DFT results

Na3As-type Li₃P, Cd_Li (9-fold site), doped at 1 in 54, biaxially strained by +2% in the (0001) plane / DFT (PBEsol) (remark: doubtful) / net spin magnetization integrated over the cell 0.250 μB / maximum local spin moment 0.014 μB
tetragonal Cd₂SeS [No. 123] / DFT (PBE) / volume per atom 22.3 A^3/atom
LiAlO2 [P41212] / HSE06@PBE / theoretical lowest direct bandgap 6.319 eV
orthorhombic PAsO₄ [No. 62], 2D sheet, layer number N = 1 / HSE06@PBE / ionization potential 10.03 eV
cubic Co₄Al₃Fe [No. 229] / PET-OMat-S (machine-learned potential) / E_f -0.46 eV/atom
orthorhombic HfTa₂Si₆ (001) surface [No. 21], 6.6 Å thick film / DFT (PBEsol) / D(E) averaged from about 0.2 eV below to about 0.2 eV above EF 0.896 states/eV per atom
rhombohedral Hf₅Al₂C₃ [No. 166] / PET-MAD-S 1.6 (machine-learned potential) / modulus of rigidity (Hill average) 114.8 GPa / Young's modulus E in the Hill approximation 271.4 GPa / c11 308.5 GPa / c12 58.32 GPa / c13 79.17 GPa / c33 234.7 GPa
orthorhombic TiGeO₄ (010) surface [No. 65], 12.9 Å thick film / HSE06 hybrid DFT / ionization potential 8.87 eV
Sn2S3Se [Cm], sheet, 4 layers / optB86b-vdW / theoretical lowest direct bandgap 0.825 eV
InAl2Sb3 [Imm2], (010) surface, 13.5 Å film / r2SCAN meta-GGA / electron affinity 4.07 eV
monoclinic YCI [No. 12] / vdW-DF-cx / D(E) averaged from about 0.2 eV below to about 0.2 eV above EF 0.281 states/eV per atom
triclinic Sr₅Sb₃O₁₂ [No. 2] / DFT-LDA / theoretical E_gap 0.00 eV